Calculated properties

formula & space group & theory & conduction-band effective mass [m₀] \\
\hline
Bi2Sb2S3Se3 & Pmc21 & HSE06+D3(BJ) & 0.40 \\
Ag3ScAl2O6 & C2/m & DFT-r2SCAN & 0.52 \\